Simulation summary

Q: What does r2SCAN meta-GGA give for the H-La pair (H_i–La_Hf) in monoclinic hafnia (in the q = 0 charge state) (remark: such values missed their lab check)?
A: The initial-state O 1s core-level binding energy shift relative to the pristine crystal for an atom 5.2 Å from the defect center is -0.21 eV.

Q: What does r2SCAN meta-GGA give for the Nb-N pair (Nb_Zr–N_O) in monoclinic zirconium dioxide (P21/c) (charge state 0, at the O site coordinated by 4 Zr at 2.15–2.27 Å) (remark: such values missed their lab check)?
A: The initial-state O 1s BE shift vs. pristine bulk (one atom at 2.2 Å from the defect center, lower-valued of 2 distinct environments there) is 0.07 eV, the initial-state O 1s core-level shift (CLS, binding-energy scale) from pristine bulk for one atom in the shell 2.2 Å from the defect center, higher in value of the shell's 2 site classes is 0.27 eV, the initial-state O 1s core-level binding energy shift relative to the pristine crystal for an atom 2.3 Å from the defect center is 0.06 eV, the initial-state O 1s core-level binding energy shift relative to the pristine crystal for an atom 2.6 Å from the defect center is 0.38 eV, the initial-state O 1s core-level binding energy shift relative to the pristine crystal for an atom 2.7 Å from the defect center is 0.19 eV and the initial-state O 1s core-level binding energy shift relative to the pristine crystal for an atom 3.1 Å from the defect center is 0.02 eV.